We ran rVV10 on a 2D sheet of Hf$_2$Ti$_2$VSe$_{10}$ (hafnium titanium vanadium selenide) (space group C2/m, no. 12) (1 layer) and found that its formation energy is -0.95 eV per atom.
We ran LDA on the (110) face of Sc-Ta-Ru-Fe compound ScTaRuFe (space group F$\bar{4}$3m, no. 216) (6.6 Å film) and found that its magnetic moment is 0.14 μB per atom.
When the (100) face of BaSrCdAs$_2$ (barium strontium cadmium arsenide) (space group Cmc2$_1$, no. 36) (6.7 Å film) is calculated with TM, the electron affinity is 3.17 eV.
When Li2MgGeTe4 (space group I-4) is calculated with DD-r²SCANH, the calculated widest gap near the Fermi level is 2.279 eV and the calculated gap between filled and empty levels is 2.279 eV.
When the (100) surface of Ba6CaMg (space group I4/mmm) (15.9 Å film) is calculated with PBEsol, the density of states within about 0.2 eV of the Fermi level is 1.617 states/eV per atom.
When Cs$_2$HfCl$_5$I (space group I4mm, no. 107) is calculated with LDA, the hole mass (harmonic mean over directions) is 0.956 m_e.
When an antimony atom occupying a tellurium lattice site (Sb$_{Te}$) in AgCd$_2$AlTe$_4$ (silver cadmium aluminum telluride) (space group I$\bar{4}$2m, no. 121) (1 in 16) is calculated with r2SCAN, the substitution energy is 1.64 eV.
We ran HSE06+D3(BJ) on a neutral missing hafnium atom (V$_{Hf}$) (4-fold site) in Hf$_3$ZrS$_5$Te$_3$ (space group Pm, no. 6) (24-atom cell, from the pure elements) (remark: doubtful: it includes the strain energy of another functional's geometry) and found that its formation energy is 5.99 eV.